Simulation summary

Within harmonic transition-state theory on r2SCAN+rVV10//rev-vdW-DF2, bond cleavage in MoOCl₄* yielding MoCl₄* and O* on the Mo/N-terminated (001) facet of β-phase Mo₂N (remark: the same calculation in rev-vdW-DF2 missed its lab check on barriers; may include the slab's own magnetism; it probably has a faster way to split) is found to have a log10 k_fwd (s⁻¹) at 200 °C of -1.0, a log10 k_fwd (s⁻¹) at 300 °C of 1.5, a log10 k_fwd (s⁻¹) at 400 °C of 3.3, a log10 of the reverse rate constant in s⁻¹ at 300 °C, per site at unit coverages of -3.6 and a log₁₀ of the surface reaction probability per collision from the gas phase at 300 °C of 0.0.